{"formula": "SnTi₃Ba₄O₁₂", "sg": "R3m, rhombohedral", "xc": "MACE-MPA-0 (machine-learned potential)", "formation energy referenced to the R3m phases of BaTiO₃ and BaSnO₃ [meV per atom]": 3.287}